Computed values

* Sr2Na4SeS3 (Cm): PBEsol average distance from S to its 7 nearest neighbors 2.899 angstrom, average distance from Se to its 7 nearest neighbors 2.956 angstrom
* pyrochlore lanthanum zirconate, selenium on the oxygen site (next to 4 La), 1 of 28 replaced: optB88-vdW (remark: doubtful: it includes the strain energy of another functional's geometry) ΔE_sub 7.5 eV
* L12 Rh3Ta, zirconium on the tantalum site, 1 of 8 replaced: LDA (VWN) average DOS within approximately ±0.4 eV of the Fermi level 0.664 states/eV per atom
* ruthenium bismuth oxide (Ru2BiO6) (#162), (11-20) face, 7.8 Å thick: BLYP WF 5.0 eV
* Al2K2S3Se (#1): HSE06 median photon energy hν for optical transitions 8.230 eV, E_mix (ref. KAlS2 and KAlSe2, both C2/c) 1.422 meV per atom
* barium scandium niobium oxide (Ba3ScNb2O9) (#164), neutral scandium on the niobium site, pure-element reservoirs, 45-atom supercell: MS-PBEl (remark: doubtful: it includes the strain energy of another functional's geometry) ΔEf -2.9 eV
* (001) intermetallic CoGa2Al6 surface (#71), 12.5 Å thick: PBEsol γ_surf 1.0 J m⁻²
* (100) intermetallic IrCo5Ni surface (#107), 6.3 Å thick: HSE06 largest single-site spin moment (m_max) 2.286 Bohr magnetons
* MgPb4SSe2Te2 (#107): HSE06 cell volume per atom 30 Å³ per atom
* rubidium silver sulfide (RbAgS3), film, in (001) orientation,, around 10 Å in thickness, indices relative to the ordered structure's axes: HSE06 calculated minimum vertical band gap 2.344 eV
* intermetallic ZrTa8Nb2 (#12): r2SCAN+D3(BJ)+SOC average DOS within approximately ±0.4 eV of the Fermi level 1.356 states/eV per atom
* Al4BaLa2O12Sr (#139): SevenNet-l3i5 (machine-learned potential) polycrystalline shear modulus in the Voigt-Reuss-Hill approximation 73.27 GPa, E_VRH 192.4 GPa, Γ-point frequency of the computational cell's topmost phonon branch 689.6 cm^-1, E_mix (ref. BaLaAl2O6 and SrLaAl2O6, both P4/mmm) 2.807 meV per atom, νH 0.313, longitudinal wave velocity of the polycrystalline aggregate 6.819 km s⁻¹
* intermetallic RuNi5Cu2 (#71): r²SCAN average DOS within approximately ±0.4 eV of the Fermi level 0.955 states/eV per atom, spin polarization around the Fermi energy -45.98 %, largest single-site spin moment (m_max) 1.495 Bohr magnetons
* LaN2OTa (#26): PBEsol polycrystalline shear modulus in the Voigt-Reuss-Hill approximation 100.2 GPa, E_VRH 254.6 GPa, νH 0.271, longitudinal wave velocity of the polycrystalline aggregate 5.873 km s⁻¹, transverse acoustic velocity vT in polycrystalline form 3.294 km s⁻¹
* AgCuGeTe4Zn (#82), gold on the silver site, 1 of 4 replaced: HSE06 ΔE_sub 0.2 eV
* iron cobalt antimonide (FeCoSb4) (#10), neutral cobalt on the iron site, pure-element reservoirs, 24-atom supercell: PBEsol ΔEf -0.3 eV
* Be3S3SeZn (#160), antimony on the selenium site, 1 of 4 replaced: HSE06 (remark: doubtful) total magnetic moment per cell 0.000 Bohr magnetons, largest single-site spin moment (m_max) 0.000 Bohr magnetons
* barium iron cobalt phosphide (BaFeCoP2) (#119), neutral iron vacancy defect, pure-element reservoirs, 25-atom supercell: LDA (remark: doubtful: it includes the strain energy of another functional's geometry) ΔEf 2.1 eV
* (110) CHf3N4Zr2 surface (#107), 9.1 Å thick: PBEsol WF 2.4 eV
* AgLiO4Sb2 (#6): r²SCAN effective mass of electrons 1.13 mₑ
* Pb2Se3Sn2Te (#38): HSE06 calculated E_gap 0.5 eV
* BaC2CaO6 (#11), sulfur on the oxygen site (site 4 of 4), 1 of 24 replaced: GW (G₀W₀@r2SCAN) calculated widest DOS gap near the Fermi level EF 7.184 eV, calculated occupied-unoccupied gap 7.184 eV
* gamma-copper molybdate (#2), nitrogen on the oxygen site (site 6 of 12), 1 of 24 replaced: r2SCAN0 calculated occupied-unoccupied gap 1.828 eV, total magnetic moment per cell 5 Bohr magnetons, largest single-site spin moment (m_max) 0.816 Bohr magnetons
* C2SiTi2W (#194), arsenic on the silicon site, 1 of 8 replaced: r²SCAN ΔE_sub -0.3 eV